Calculated properties

Li$_5$CuO$_4$ in C2/m, neutral V$_\text{Li}$ (site 2 of 3), 40-atom cell
functional: r2SCAN-L
total spin moment per cell: 1 Bohr magnetons
maximum local spin moment: 0.164 Bohr magnetons

TaWN in P31m, C$_\text{N}$ (site 2 of 2), 1 in 9
functional: HSEsol
density of states within about 0.4 eV of the Fermi energy: 0.348 states/eV per atom